According to r²SCAN, Li<sub>6</sub>TaBiO<sub>8</sub> in Fmm2 (-3% uniaxial strain along [010], other dimensions held) (remark: doubtful) has a hole mass (harmonic mean over directions) of 2.586 m_e.
According to r²SCAN, NiIr3Ga4 in Im-3m has a formation energy of -0.40 eV per atom.
At the HSE level, Au2Ge3 in P63/mmc shows a calculated band gap of 0.00 eV.
At the r²SCAN level, PdSn<sub>4</sub> in Ccce (+1% uniaxial strain along [100]) (remark: doubtful) shows a density of states within about 0.2 eV of the Fermi level of 0.381 states/eV per atom.